1. Ni4 Rh1 Y1 (Cmmm): r²SCAN elastic constant (C11) 253 GPa, elastic constant (C12) 129 GPa, elastic constant (C13) 102 GPa, elastic constant (C22) 255 GPa, elastic constant (C23) 108 GPa, elastic constant (C33) 310 GPa
2. perovskite GdTiO₃: r²SCAN mean spins with what they induce (Gd) 6.93 μB, mean spins with what they induce (Ti) 0.93 μB
3. Al2 Rh1 Ru1 (P4/mmm): r²SCAN reflectance (450 nm) 42 %, reflectance (550 nm) 42 %, reflectance (633 nm) 44 %, reflectance (650 nm) 45 %
4. Os1 P4 Ru1 (P2/m): r²SCAN shear modulus 162 GPa, Young's modulus 387 GPa, Poisson ratio 0.20, density 7.82 g/cm³, hydrostatic bulk modulus 208 GPa, universal anisotropy index 0.45
5. Er1 Ge2 Ni1 (Immm): r²SCAN absorption of a small sphere in water (400 to 700 nm) 14 μm²/μm³, absorption of a small sphere in water (700 to 1350 nm) 5.7 μm²/μm³
6. Ba1 Ni1 Np1 S3 (Cmcm): r²SCAN energy of formation -1.83 eV/atom
7. CoNi2Cu (Pmmm): r²SCAN mean Bader basin volume (Co) 10.5 Å³, mean Bader basin volume (Ni) 11.0 Å³, mean Bader basin volume (Cu) 10.8 Å³
8. Ac1 K3 Np2 Se6 (C2/m): r²SCAN+rVV10 field gradient Vzz (Ac) 10.4 ×10²¹ V/m², field gradient's asymmetry (Ac) 0.64